First-principles data

PBE0-D3(BJ)/SMD//B3LYP-D4 gives the aqueous reaction Si(OSiH₃)(OH)₂-CH₃ + H2O (Si–C cleavage, low-k organosilicate cluster model) (3 additional explicit water molecules, pure water, associative mechanism) (remark: this method missed its lab check; in ωB97M-V/SMD it lies below a neighboring minimum, so is no barrier from that side) a Gibbs free energy of the first transition state (Si-O bond formation and 2 H transfers) relative to the separated reactants at 25 °C of 96.1 kJ mol⁻¹. r2SCAN meta-GGA gives a Ga atom (bonded to 4 O at 1.80 to 1.87 Å) (the 3rd highest in coupling of 3 such) in amorphous Ga-Zn oxide (Ga:Zn = 1:2) (defect-free, quenched sample 2) (remark: such values missed their lab check; a learned potential made the glass) a ⁷¹Ga QCC (C_Q) of -17.5 MHz and a quadrupolar asymmetry parameter ηQ of 0.40.